First-principles data

Si3CGe2 (Imm2) | LAK | density of states within about 0.4 eV of the Fermi level: 0.055 states/eV per atom
Ag (silver), (111) surface plane, film 12.0 angstroms in thickness | PBE | density of states within about 0.2 eV of the Fermi level: 0.288 states/eV per atom